{"formula": "amorphous Ga-Zn oxide (Ga:Zn = 1:1)", "case": "Zn atom (bonded to 4 O; 3.05 Å from the defect) at interstitial H (charge -1; as H on metal; nearest metals Zn at 1.7 Å, Zn at 1.9 Å, Zn at 2.3 Å, Zn at 2.8 Å and Zn at 3.0 Å)", "xc": "HSE06 on r²SCAN geometries", "remark": "such values missed their lab check; a learned potential made the glass; usually not the lowest form at this charge; includes a lasting rearrangement of the glass", "QCC C_Q for Zn-67 [MHz]": -33.4}
{"formula": "amorphous In-Ga-Zn oxide (In:Ga:Zn = 4:2:3)", "case": "Zn atom (bonded to 4 O; 2.46 Å from the defect) at interstitial H (charge +1; as a hydroxyl; nearest metals Zn at 2.4 Å, Zn at 2.5 Å, Ga at 2.6 Å, In at 2.7 Å and In at 2.8 Å)", "xc": "HSE06 on r²SCAN geometries", "remark": "such values missed their lab check; a learned potential made the glass", "QCC C_Q for Zn-67 [MHz]": 22.9}